Simulation summary

At the DFT (PBEsol) level, Ga2 Ru3 Ti5 (P3m1) shows a theoretical electronic band gap of 0.0 eV. According to TASK, C8 O4 Se2 (Pca2$_{1}$) (in the C$_{8}$O$_{4}$S$_{2}$ lattice) has a theoretical electronic band gap of 1.7 eV.